amorphous In-Zn-O with In:Zn = 1:2, In atom (neighbours O at 2.09, 2.11, 2.12 and 2.22 Å; nearest metal Zn at 2.99 Å; 1.99 Å from the defect) with the most spin in its sphere at an O vacancy with one H 2.0 Å away (charge 0; as H on metal; the missing O was bonded to 2 In and 2 Zn; the metals nearest to the vacant site are Zn at 1.9 Å, In at 2.0 Å, In at 2.2 Å, Zn at 3.0 Å and Zn at 3.3 Å) by HSE06 on r2SCAN geometries (remark: a learned potential made the glass; it may ionize in a larger cell; this form is never the stable one in HSE06) → s contribution to the local spin moment in the PAW sphere 0.058 electrons, p-projected spin density integrated over the atomic PAW sphere 0.059 electrons, l = 2 spin population in the atom's PAW augmentation sphere 0.012 electrons
bare Mo(110), F atom (bonded to 3 Mo of the surface; one of 4 alike) of reacted SF4 (split into S (on Mo) and 4 × F (on Mo)), coverage 0.89 per nm² by RPBE ΔSCF on r2SCAN+rVV10 geometries (remark: its lab check passed, but had no case like this; other products may be lower) → F 1s binding energy (referenced to the Fermi level, calibrated to one measured line) 684.64 eV
interstitial C near the interface of amorphous Al2O3 on amorphous InGaZn4O7, 2.0 Å into the amorphous Al2O3 from interface 2, bonded to 1 Al + 2 O at charge +2, bonded to 2 Al + 1 O at charge 0 by HISS (remark: one site in one model; a metastable level in HSE06; not converged with the cell's size; the same calculation in HSE06 missed its lab check) → trap energy ET − EV for the +1/0 transition, with respect to the a-InGaZn4O7 valence band 3.18 eV
cubic AlSc (space group Pm-3m), unsupported nanowire of diameter 1 nm with its axis along [111], made, Al12Sc12 per period, 24 atoms in total by PBEsol on rescaled r2SCAN geometries (remark: this method missed its lab check on elements' work functions; partly reconstructed from the ideal cut) → electron work function 3.57 eV
chlorinated monoclinic HfO2(-111), with 9.2 Cl per nm², reaction Hf(CH3COO)3* + Cl* → Hf vacancy + HfCl(CH3COO)3(g) at a top Hf atom (originally bonded to 4 O and 3 Cl), 1.31 nm² cell by r2SCAN+rVV10 (remark: not checked against measurements; includes the strain of a crowded layer; may include a rearrangement of the surface) → energy required for desorption of the etch product 3.48 eV
β-Ga2O3, technetium on the gallium site, charge +1, spin 3/2, on the Ga site with 6 O at a mean 2.00 Å, about Cs symmetry, nucleus: O with 2 Ga at 1.86 to 1.99 Å and 1 Tc at 1.97 Å, 1.97 Å from the atom with the most spin, mean of 2 alike by DD-PBE0 on HSE06 geometries → ¹⁷O isotropic hyperfine coupling constant -1.86 MHz, anisotropic ¹⁷O hyperfine coupling constant b (A∥ = a + 2b) -3.42 MHz, CQ(¹⁷O) 4.98 MHz, integrated spin magnetization in the atom's Voronoi volume 0.103 electrons
bare InP(110) surface with no adsorbates, band of the rock of CH3 bonded to Si (mixed with the antisymmetric Si-C stretch of CH3 bonded to Si; the 4th highest in wavenumber of 4 such; 2 modes per cell) at the reacting site after the step SiMe3(NMe2) → SiMe3* + NMe2*, cell area 1.5 nm² by r2SCAN+rVV10 (remark: the product may have lower forms) → mean harmonic wavenumber weighted by IR intensity 702 1/cm, harmonic wavenumber after deuteration (H → D) 539 1/cm
interstitial H in amorphous In-Si oxide (In:Si = 5:1), mean over sites by HSE (remark: a learned potential made the glass; not checked against measurements) → Em,min for one proton hop to another O, q = +1 0.70 eV
In-Ga-Zn oxide (amorphous, 3:2:1 metal atomic ratio), In atom (with a share of the trapped electrons; neighbours O at 2.10, 2.16 and 2.29 Å; nearest metal In at 2.99 Å; 2.49 Å from the defect) at interstitial H (charge -1; as a hydroxyl; nearest metals In at 2.5 Å, In at 2.6 Å, Ga at 2.6 Å, In at 2.6 Å and In at 2.8 Å) by r²SCAN (remark: such values missed their lab check, which had only other elements; a learned potential made the glass; it may ionize in a larger cell; metals trap two of the electrons, and in HSE06 such forms are almost never as stable as charge +1) → ¹¹⁵In NQCC (C_Q) 330 MHz, EFG asymmetry parameter η 0.44
Ir(CH2CHCH2)(CO)3* → Ir(CH2CCH2)(CO)3* + H* on Ir(111) precovered with 5.6 NH/nm², surface cell area 1.61 nm² by optB88-vdW//rev-vdW-DF2 (remark: the same calculation in rev-vdW-DF2 missed its lab check on clean surfaces' barriers; the layer has a lower arrangement that the search missed; the layer rearranges into a higher form than its reference, and a lower one may exist; the search may have missed a lower arrangement of the layer) → transition-state level on the energy profile, with the gas-phase reactant as zero -2.32 eV, change in transition-state energy from the clean surface, with both energies relative to the gas 0.95 eV
a-InGaZnO4 (cooling rate 3 K/ps), O atom (of a hydroxyl; neighbours Ga at 1.89 Å (which has 4 O), Zn at 2.03 Å (4 O), Zn at 2.13 Å (5 O); H at 1.018 Å; 1.02 Å from the defect) at interstitial H (charge +1; as a hydroxyl; nearest metals Ga at 2.2 Å, Zn at 2.4 Å, Zn at 2.4 Å, Zn at 2.5 Å and In at 2.7 Å), 1 eV broadening applied, energy calibrant: measured ZnO peak by r2SCAN with half a core hole (remark: such values missed their lab check; a learned potential made the glass) → leading-edge position of the O K-edge XAS at σ_abs = 0.25 Mb 534.20 eV, normalized first moment of the O K-edge XAS spectrum over 528–548 eV 540.78 eV, energy position E_max of the only O K-edge XAS maximum 541.4 eV
tetragonal ZrO2:Ba,Ta (P42/nmc, 6.25% Ba and 12.5% Ta relative to all cations), relaxed lattice parameters and positions (zero stress), one Zr26Ta4Ba2O64 SQS, no configurational averaging by r2SCAN+rVV10 (remark: the tetragonal cell is distorted, and is tetragonal only on average) → effective coordination number around O 3.1, mean O bond length 2.130 angstrom
anatase TiO2 (I41/amd) with Sb at 6.25% of the Ti positions and a dopant density of 1.8 × 10²¹ /cm³, periodically repeated neutral dopants, lattice constants fixed at the undoped r2SCAN values, no SOC by TASK on r2SCAN geometries (remark: the same calculation in HSE06 missed its lab check) → electron optical effective mass 1.16 m_0, Drude plasma frequency 1.48 eV
hafnon (HfSiO4), titanium–silicon complex (Ti_Hf–Si_Hf), charge +1, spin 1/2, about C1 symmetry, nucleus: Ti with 7 O at 1.88 to 2.17 Å, part of the defect, 5.41 Å from the atom with the most spin by HSE (remark: transition-metal guests' couplings missed their lab check) → ⁴⁷Ti isotropic hyperfine coupling constant 0.05 MHz, ⁴⁷Ti anisotropic hyperfine coupling b (A∥ = a + 2b) -0.03 MHz
alpha-Al2O3, vacancy–yttrium complex (V_O–Y_Al), charge -1, spin 1/2, about C1 symmetry, nucleus: Al with 5 O at 1.88 to 2.07 Å, 2.87 Å from the atom with the most spin by HSE → ²⁷Al nuclear quadrupole coupling constant (NQCC) -11.4 MHz, EFG asymmetry parameter η 0.27, integrated spin magnetization in the atom's Voronoi volume 0.158 electrons, atomic s spin population ρs (PAW sphere) 0.044 electrons, p-projected spin magnetization within the atom's PAW sphere 0.032 electrons, d contribution to the site's PAW-sphere spin magnetisation 0.006 electrons
Al4Sb3As (space group P-43m), Nb on Al's site, an ordered alloy by DD-RSH-CAM (remark: spin-orbit coupling matters here, and is left out; less sure for a partly filled d or f shell) → (+1/0) charge transition level above the VBM 0.15 eV, (+1/0) charge transition level below the CBM 1.33 eV
amorphous In-Zn-O with In:Zn = 5:1, O atom (bonded to 2 In and 2 Zn; 3.13 Å from the defect) at interstitial H (charge -1; as H on metal; nearest metals Zn at 1.7 Å, In at 1.9 Å, In at 2.3 Å, In at 3.1 Å and In at 3.4 Å) by r²SCAN (remark: not checked against measurements; a learned potential made the glass; usually not the lowest form at this charge; without the cell's charged background, about 0.2 eV higher per unit of positive charge; with the core hole its sign may differ) → initial-state ΔBE(O 1s) vs. the O mean in the defect-free film -0.31 eV, initial-state contribution to the O 1s binding energy shift, referenced to the same atom with no defect present -0.04 eV
tetragonal Al3Nb (space group I4/mmm), D0₂₂ structure, uniaxial compression along [001], other stresses relaxed by r²SCAN → energy increase ΔE over the unstrained state at 12% compressive strain 217.3 meV per atom, energy increase ΔE over the unstrained state at 14% compressive strain 291.3 meV per atom, energy increase ΔE over the unstrained state at 16% compressive strain 367.8 meV per atom
bare Ge(100), with buckled dimers (p(2×2)), surface Ge atom (bonded to 3 Ge, and to F of the adsorbate; 0.4 Å below the adsorbate-free surface's top heavy atom) beside reacted SF4 (split into F2S (on Ge) and 2 × F (on Ge)), coverage 0.78 per nm² by r2SCAN+rVV10 (remark: other products may be lower) → shortest Ge-Ge bond distance 2.48 angstrom, upper end of the Ge–Ge bond-length range 2.58 angstrom, d(Ge–F_ads) 1.77 angstrom
gaseous PhPO3H2, name: phenylphosphonic acid by binary-encounter-Bethe (BEB) theory on G0W0 levels//ωB97X-D3(BJ) (remark: not checked against measurements) → electron-impact total ionization cross section (TICS) at 10 eV 0.107 Å², electron-impact total ionization cross section (TICS) at 12 eV 0.822 Å², electron-impact total ionization cross section (TICS) at 15 eV 2.76 Å², electron-impact total ionization cross section (TICS) at 20 eV 7.09 Å², electron-impact total ionization cross section (TICS) at 30 eV 13.9 Å², electron-impact total ionization cross section (TICS) at 50 eV 19.9 Å²
α-quartz SiO2(10-10) at 7.6 vicinal silanol groups/nm², etch step (*O)SiF3 + HF(g) + HF(g) → *OH + HF(g) + SiF4(g) (HF breaking the last Si-O back bond, with a second HF as the proton's relay; once the site has reacted with 2 HF), 1.31 nm² surface cell by RPBE//r2SCAN+rVV10 (remark: r2SCAN+rVV10 missed its lab check on barriers; a higher saddle may lie on the way; the saddle covers only a later part of the step) → activation energy Ea with respect to the adsorbed reactant state 2.39 eV, relative TS energy (separated reactants = 0) 1.74 eV
gas-phase dissociation CoCp(CO)(py) → CoCp(CO) + pyridine, py: pyridine by ωB97M-V//ωB97X-D3(BJ) (remark: not checked against measurements; the double hybrid and the other functionals disagree; a ground state's spin is unsure) → 0 K bond dissociation energy 0.64 eV
dissociation of adsorbed Al(C2H5)3 into adsorbed Al(C2H5)2 and C2H5 on the Al/Sc-terminated Al3Sc(111) surface bearing 2.5 cyclopentadienyl (Cp) per nm², surface cell area 2.03 nm² by optB88-vdW//rev-vdW-DF2 (remark: the same calculation in rev-vdW-DF2 missed its lab check on clean surfaces' barriers; the surface itself rearranges) → activation energy (Ea) relative to the adsorbed reactant state 0.33 eV
amorphous In-Ga-Zn oxide (In:Ga:Zn = 1:1:2), O atom (bonded to 1 In, 1 Ga and 1 Zn; 3.69 Å from the defect) at interstitial H (charge +1; as a hydroxyl; nearest metals Zn at 2.4 Å, Zn at 2.6 Å, Zn at 2.8 Å, Ga at 2.9 Å and In at 3.0 Å) by r²SCAN (remark: such values missed their lab check; a learned potential made the glass; includes a lasting rearrangement of the glass) → C_Q(¹⁷O) 5.37 MHz, EFG asymmetry parameter η 0.49
In-Ga-Zn oxide (amorphous, 2:1:2 metal atomic ratio), O atom (bonded to 1 In and 3 Zn; 3.81 Å from the defect) at interstitial H (charge +1; as a hydroxyl; nearest metals In at 2.6 Å, Zn at 2.7 Å, In at 2.7 Å, Ga at 2.7 Å and In at 3.0 Å) by LAK on r2SCAN geometries (remark: such values missed their lab check; a learned potential made the glass) → C_Q(¹⁷O) -1.71 MHz
MgO, nickel interstitial defect, uncharged by PBEsol (partly with r2SCAN force constants) + T-matrix (remark: not checked against measurements; rough, as an atom is too loosely held to be harmonic) → minimum resonant phonon-scattering frequency, sharp or broad, from the phase shifts δ(ω) 1.3 THz
TaN(100) (cubic, clean, distorted), reacted SiMe3(OMe) (split into C3H9Si (on N) and CH3O (on Ta)), θ = 0.65 nm⁻² by r2SCAN on r2SCAN+rVV10 geometries (remark: the thin slab distorts; the surface is metastable, as it has a lower form; other products may be lower) → work function with the adsorbate present 2.94 eV
a shorted capacitor of polar (Pca21) Hf0.5Zr0.5O2 (001) between O-ended IrO2(100) electrodes, 8 cation planes thick, ordered alloy, rutile IrO2 strained to fit the film, abrupt single-domain model, polarization counted from cubic fluorite, with 1/2 O removed and 1/2 F added for each outermost cation at its top interface, polarized away from the top interface, planes counted from the interface that the polarization points away from by r2SCAN+rVV10 (remark: not checked against measurements) → cation–anion polar displacement along the film normal in cation plane 2 0.18 angstrom, cation–anion polar displacement along the film normal in cation plane 3 0.22 angstrom, cation–anion polar displacement along the film normal in cation plane 4 0.22 angstrom, cation–anion polar displacement along the film normal in cation plane 5 0.22 angstrom, cation–anion polar displacement along the film normal in cation plane 6 0.22 angstrom, cation–anion polar displacement along the film normal in cation plane 7 0.21 angstrom
In-Ga-Zn oxide (amorphous, 1:2:1 metal atomic ratio), Zn atom (bonded to 4 O; 2.97 Å from the defect) at an O vacancy holding one H (charge -1; as H on metal; the missing O was bonded to 1 In and 2 Ga; nearest metals Ga at 1.9 Å, Ga at 1.9 Å, Zn at 3.0 Å, Ga at 3.1 Å and Ga at 3.2 Å) by HSE06 on r2SCAN geometries (remark: such values missed their lab check; a learned potential made the glass; it may ionize in a larger cell; metals trap two of the electrons, and in HSE06 such forms are almost never as stable as charge +1; includes a lasting rearrangement of the glass) → ⁶⁷Zn quadrupolar coupling constant C_Q -28.9 MHz
amorphous Ga-Zn-O with Ga:Zn = 5:1, O atom (bonded to 3 Ga; 3.04 Å from the defect) at an O vacancy (charge 0; the missing O was bonded to 3 Ga; nearest metals Ga at 1.5 Å, Ga at 1.8 Å, Ga at 2.4 Å, Zn at 3.2 Å and Ga at 3.5 Å) by r²SCAN (remark: such values missed their lab check; a learned potential made the glass) → C_Q(¹⁷O) 5.52 MHz, EFG asymmetry parameter η 0.27
CCCHCCF* → CCCHCC* + F* on Al/Cu-terminated θ-CuAl2(101) by harmonic transition-state theory on RPBE//rev-vdW-DF2 → log10 of the forward rate coefficient in s⁻¹ at 200 °C 6.5, log10 of the forward rate coefficient in s⁻¹ at 300 °C 7.5, log10 of the forward rate coefficient in s⁻¹ at 400 °C 8.3, lg(k_rev/s⁻¹) at 300 °C, site-normalised, unit coverages -6.3
reaction H2O* → OH* + H* on Ru(10-15) precovered with 2.2 TMM per nm², 1.35 nm² cell, tmm: trimethylenemethane by harmonic transition-state theory on r2SCAN+rVV10//rev-vdW-DF2 (remark: the same calculation in rev-vdW-DF2 missed its lab check on clean surfaces' barriers; the layer has a lower arrangement that the search missed; counts from the reactant's rearranged layer; the search may have missed a lower arrangement of the layer; any barrier to entering the layer is left out) → decadic logarithm of the reactive sticking coefficient at 300 °C in the absence of blocking by the layer -1.4